First-principles data

Ta-for-Ni substitution in amorphous Ni50Ta50, mean of the per-site values by RPBE on r2SCAN geometries (remark: the same calculation in r2SCAN missed its lab check; a learned potential made the glass; some hops end in hardly any well; only 1 site gave a value; sites were chosen for an easy hop of the host's atom) => activation energy of the vacancy hop relative to Ni's own (barrier difference less binding) 0.71 eV